Pr<sub>2</sub>Zn<sub>6</sub>Ge<sub>3</sub> (P-62m, No. 189) by DFT-PBE => volumetric mass density 7.00 g/cc, energy relative to competing phases -16 meV per atom, total density of states (TDOS) at E<sub>F</sub> 0.14 per eV per atom
AlHfTaO<sub>6</sub> (Fdd2, No. 43) by DFT-PBE => volumetric mass density 7.07 g/cc, atomization energy per atom 7.14 eV per atom
RbNiBr3 (P63/mmc) by r2SCAN+rVV10 => volumetric mass density 4.67 g/cc, energy relative to competing phases 22 meV per atom, atomization energy per atom 3.25 eV per atom
double perovskite Ba<sub>2</sub>MnMoO<sub>6</sub> by DFT-r2SCAN => volumetric mass density 6.32 g/cc, atomization energy per atom 5.68 eV per atom
manganese(II) niobate (P4<sub>2</sub>/mnm, No. 136) by DFT-r2SCAN => formation energy -2.72 eV per atom
tungsten diiodide dioxide (I4/mmm, No. 139) by DFT-PBE => formation energy -1.25 eV per atom
ZrPdSb (Pnma, No. 62) by r2SCAN+rVV10 => magnetic moment per atom 0.00 μB per atom
Ba2SeCl2 (P-3m1) by DFT-r2SCAN => formation energy -2.70 eV per atom
ThTiO<sub>4</sub> (I4<sub>1</sub>/a, No. 88) by DFT-r2SCAN => magnetic moment per atom 0.00 μB per atom
Cs<sub>3</sub>PdH<sub>3</sub> (P4/mmm, No. 123) by r2SCAN+rVV10 => volume per atom 27.5 Å3/atom
ScCoGeH<sub>2</sub> (Cm, No. 8), without spin polarization by r2SCAN+rVV10 => volumetric mass density 5.70 g/cc, atomization energy per atom 4.02 eV per atom, total density of states (TDOS) at E<sub>F</sub> 0.309 per eV per atom
LuCrSe3 (Fddd) by r2SCAN+rVV10 => formation energy -1.44 eV per atom
KLi<sub>2</sub>F<sub>3</sub> (Cmc2<sub>1</sub>, No. 36) by DFT-r2SCAN => volume per atom 12.6 Å3/atom
Pt<sub>2</sub>VGa (I4/mmm, No. 139) by DFT-r2SCAN => formation energy -0.66 eV per atom
Mn<sub>2</sub>ZnSb<sub>2</sub> (P4<sub>2</sub>/nmc, No. 137) by DFT-HSE06 => calculated smallest direct band-gap energy E<sub>g</sub>,dir 1.31 eV
Na5AuO2Te (P4/mmm) by DFT-r2SCAN => volume per atom 21.3 Å3/atom
TlAl<sub>2</sub>AsO<sub>6</sub> (P312, No. 149) by DFT-PBEsol => magnitude ratio of negative to positive mode contributions to the CTE at room temperature (PBEsol) 0.0 %
VHO (P4/mmm, No. 123) by DFT-r2SCAN => volumetric mass density 4.00 g/cc, energy relative to competing phases 420 meV per atom, atomization energy per atom 4.43 eV per atom, total density of states (TDOS) at E<sub>F</sub> 0.32 per eV per atom
P<sub>3</sub>N<sub>3</sub>Br<sub>10</sub> (Cm, No. 8) by r2SCAN+D4 => volume per atom 31.4 Å3/atom
AgZnMo2F16 (I4/m) by r2SCAN+U => volumetric mass density 3.04 g/cc, energy relative to competing phases 82 meV per atom, total density of states (TDOS) at E<sub>F</sub> 0.26 per eV per atom
YCuOSe (P4/mmm, No. 123) by r2SCAN+rVV10 => formation energy -2.18 eV per atom
HfTiN<sub>2</sub>Cl<sub>2</sub> (P2<sub>1</sub>/m, No. 11) by DFT-HSE06 => calculated band gap E<sub>g</sub> 2.07 eV
delafossite LaCuO2 (R-3m) by DFT-r2SCAN => O p character of the valence band edge 28 %, fraction of copper d states at the valence band edge 64 %
OsSi3P3H (Cmc21) by DFT-HSE06 => calculated band gap E<sub>g</sub> 2.35 eV